Task: estimate the r²SCAN+rVV10 result for H2O2 on the GaN(0001) surface with 3/4 ML NH2 and 1/4 ML NH3 on the top Ga atoms (adsorbed without dissociation, 0.95/nm²) (remark: the slab has an unscreened polarization field).
Answer: net Bader charge on the adsorbate -0.08 e and vacuum level shift on adsorption 0.20 eV